compound  space group  method  formation energy [eV/atom]
V₂NSb  P6₃/mmc  optB88-vdW  -0.6